DFT results

Ag7Cu (Fm-3m) | hybrid DFT (HSE06) | density of states within about 0.2 eV of the Fermi level: 0.249 states/eV per atom
HfV₂CrN₄ (Cmmm), in the TiV₂CrN₄ lattice | MS-B86bl | density of states within about 0.2 eV of the Fermi level: 0.648 states/eV per atom | spin polarisation near the Fermi level: 51.94 % | largest spin moment on one atom: 2.410 μB